When CsRhSe2 in R3m is calculated with SCAN, the electron effective mass is 0.41 m_0.
We ran GGA-PBEsol on AuO in P21/c and found that its calculated E_LUMO − E_HOMO is 0.168 eV.
When a slab cut parallel to the (101) plane of FePt4Pd (about 11 Å thick, with nickel in place of the outermost platinum) is calculated with HSE12s, the calculated electronic band gap is 0.0 eV.
When the VPt4(100) surface in I4/m (9.2 Å thick) is calculated with MEAM (force field), the E_surf is 3.2 J/m^2.